Computed values

TiSi₂ in Fddd, random distribution of Zr on the Ti sublattice, concentration 19% on the titanium sublattice, 6.2 per 100 sites overall
functional: LDA on PBEsol geometries
density of states at the Fermi level: 0.38 states/(eV atom)

RhAl in Pm-3m, randomly placed W atoms on Rh sites, 2.8 per 100 lattice sites, or 6% of the Rh sites
functional: r2SCAN on PBEsol geometries
density of states at the Fermi level: 0.22 states/(eV atom)

Co in P6₃/mmc, suspended (0001)-oriented film, 0.79 nm in thickness,, 4 layers of atoms, upper face decorated with ordered chlorine adatoms at an areal density of 9.6 nm⁻²
functional: RPBE on rescaled PBEsol geometries
remark: a lower magnetic state may have been missed
N(E_F) per atom of the conductor: 0.982 states/(eV atom)

TaAs in I4₁md, suspended (001)-oriented film, 0.59 nm in thickness,, 4 atomic planes, different top and bottom terminations (top: Ta), ordered array of 8.4 N adatoms per nm² on the upper surface
functional: RPBE on rescaled r2SCAN geometries
N(E_F) per atom of the conductor: 1.09 states/(eV atom)